Simulation summary

When AlH2(acac) adsorbed on Al-terminated NiAl(100) (acac: acetylacetonate) is calculated with rev-vdW-DF2 (remark: a bond is so stretched that an adsorbate may be little more than its pieces), the shortest aluminum-aluminum bond from adsorbate to surface is 2.79 Å, the shortest adsorbate-to-substrate O–Al bond distance is 1.83 Å, the shortest adsorbate-to-substrate C–Al bond distance is 2.14 Å, the shortest adsorbate-to-substrate H–Al bond distance is 1.66 Å, the longest C–C bond in the adsorbed species is 1.52 Å and the length of the longest Al-O bond within the adsorbed species is 1.94 Å.